We ran DFT (PBE) on hexagonal Ir₂NbAl in #194 and found that its average volume per atom is 16.0 Å³/atom.
We ran r²SCAN+rVV10 on orthorhombic CsOH·4H₂O in #38 and found that its average volume per atom is 9.1 Å³/atom.